Simulation summary

Q: What does r²SCAN give for a Zn atom (bonded to 4 O; 3.61 Å from the defect) at an O vacancy (charge +2; the missing O was bonded to 1 In and 2 Ga; nearest metals Ga at 1.9 Å, Ga at 2.2 Å, In at 2.3 Å, Zn at 2.8 Å and Zn at 2.9 Å) in InGaZnO4 with an amorphous structure (remark: not checked against measurements; a learned potential made the glass; without the cell's charged background, about 0.2 eV higher per unit of positive charge; with the core hole its sign may differ)?
A: The Zn 1s binding energy shift in the initial-state approximation, relative to the Zn mean in the pristine film is 0.19 eV and the initial-state Zn 1s core-level shift (CLS) from the same atom's binding energy in the pristine structure is 0.10 eV.

Task: estimate the r²SCAN result for a Zn atom (bonded to 3 O and 1 H; to 4 O without the defect; 1.71 Å from the defect) at an O vacancy holding two H (charge 0; as two H on metals; the missing O was bonded to 2 Ga and 1 Zn; nearest metals Ga at 1.7 Å, Zn at 1.9 Å, Ga at 2.9 Å, Zn at 3.4 Å and Zn at 3.6 Å) in amorphous oxide of Ga and Zn in the atomic ratio 1:5 (remark: not checked against measurements; a learned potential made the glass; includes a lasting rearrangement of the glass; with the core hole its sign may differ).
Answer: Zn 1s binding energy shift in the initial-state approximation, relative to the Zn mean in the pristine film 0.19 eV and initial-state Zn 1s core-level shift (CLS) from the same atom's binding energy in the pristine structure -0.02 eV